First-principles data

Σ11 (113)[1-10] symmetric tilt grain boundary in diamond-cubic C; DFT-HSE06 (remark: not checked against measurements); grain boundary energy 2.454 J m-2
asymmetric 27.8° grain boundary (2 -8 7)/(-10 4 1) (Σ13) in fcc Ir; RPBE (remark: not checked against measurements); grain boundary energy 1.53 J m-2